[TASK] Na4Y2ScInS8 (C2/m), (100) in-plane biaxial strain of +3%: calculated band-gap energy = 2.32 eV
[PET-MAD-S 1.6+D3(BJ) (machine-learned potential)] Zn2Ga2S2Se3 (P-3m1): heat of formation = -0.76 eV/atom
[TPSS] carbon dioxide (CO2) (Cc): heat of formation = -0.76 eV/atom
[GGA-PBEsol] CaOs4Sb12 skutterudite: calculated density = 9.286 g/cm^3, average distance from each atom to its closest neighbor = 2.675 Å, a = 9.318 Å, average distance from the Os site to its 6 nearest neighbors = 2.624 Å
[r2SCAN+rVV10] NbMoTe4 (P-3m1), (0001) in-plane biaxial strain of -1%: εzz (z normal to the (0001) plane) = 0.609 %
[LDA] In2Al4As3Bi3 (P3m1), constrained to the In2Al4As3Sb3 lattice: calculated band-gap energy = 0.00 eV
[AM05] HfNi3 (Pmmn): volume per atom = 12.5 Å³/atom
[SCAN] B2PAs (P3m1), (0001) in-plane biaxial strain of -2.4%: total energy per atom referenced to zero strain = 21.63 meV/atom, mean biaxial stress (tension positive) = -11.88 GPa